Simulation summary

r2SCAN run on HfNbO4 in C2/m finished: formation energy = -3.3 eV/atom
r²SCAN+rVV10 run on orthorhombic iridium tin arsenide (IrSnAs) in Pmn2₁, #31 finished: formation energy = -0.4 eV/atom